1. α-Al2O3, Ru on the Al site, charge 0, spin 1/2, about C3 symmetry, nucleus: Al with 6 O at 1.85 to 1.99 Å, 3.54 Å from the atom with the most spin, mean of 3 alike: DFT-HSE06 ²⁷Al CQ -3.21 MHz, EFG asymmetry parameter η 0.72, N↑ − N↓ in the atom's Voronoi cell 0.001 electrons, p-orbital spin population in the atom's PAW sphere 0.001 electrons